Computed values

Crystal; Symmetry; Functional; Largest single-site spin moment (m_max) [Bohr magnetons]
NaHoO2 (sodium holmium oxide); R-3m; r2SCAN50; 3.947